Calculated properties

formula; case; method; remark; result
Cl-terminated Si0.5Ge0.5(100)-(2×1) with one Cl per dimer atom; etch step (*Ge)2(*GeCl)SiCl → the surface without it + SiCl2(g) (SiCl2 leaving, with its neighbour's Cl), at the Si that starts bonded to Cl at 2.04, Ge at 2.38, Ge at 2.39 and Ge at 2.46 Å, whose 2.39 Å bond breaks, whose 2.38 Å bond breaks, whose 2.46 Å bond breaks, 1.22 nm² cell; transition-state theory on HSE06-D3(BJ)//r2SCAN+rVV10; "r2SCAN+rVV10 missed its lab check on barriers; for the first to leave a perfect terrace; one random arrangement of the alloy; the products lie above the transition state"; "log₁₀[k(25 °C)/s⁻¹] for the barrier-crossing step -48.6; log₁₀[k(250 °C)/s⁻¹] for the barrier-crossing step -21.4; log₁₀[k(600 °C)/s⁻¹] for the barrier-crossing step -6.9"
Si(100)-(2×1), with one H on each dimer atom; "etch step (*Si)SiH3 + *Si-H → *Si-*Si + SiH4(g), where the two that stay were already bonded before the step (SiH4 leaving, with a neighbour's H; once the site has reacted with 2 H2), 1.18 nm² cell"; transition-state theory on HSE06-D3(BJ)//r2SCAN+rVV10 with a ωB97M-V cluster correction; "r2SCAN+rVV10 missed its lab check on barriers; a lower path may exist"; "log10 of the first-order rate constant k (s⁻¹) for crossing the barrier at 25 °C -21.7; log10 of the first-order rate constant k (s⁻¹) for crossing the barrier at 250 °C -6.6; log10 of the first-order rate constant k (s⁻¹) for crossing the barrier at 600 °C 1.4"
hydroxylated α-cristobalite SiO2(101) with 4.9 single silanols per nm²; "reaction O-Zr(NMe2)3* + NH3 → O-Zr(NH2)(NMe2)2* + HNMe2 (co-reactant's ligand exchange; following O-H* + Zr(NMe2)4 → O-Zr(NMe2)3* + HNMe2; the grafted Zr is bonded to one O and one OH of the surface), surface supercell of 1.63 nm²"; transition-state theory on ωB97M-V//r2SCAN+rVV10 with a CCSD(T) cluster correction; "r2SCAN+rVV10 missed its lab check on barriers; a barrierless path may exist; a lower path may exist"; "log10 of the rate constant in s⁻¹ from the adsorbed state at 300 °C 2.4; log10 of the rate constant in s⁻¹ from the adsorbed state at 400 °C 3.8"